Task: estimate the rVV10 result for neutral Pb_Br (site 2 of 3) in rhombohedral lead tin bromide (Pb2SnBr6) (R-3m, No. 166) (36-atom supercell).
Answer: cell spin magnetic moment 2.97 μ_B and largest on-site spin moment 0.930 μ_B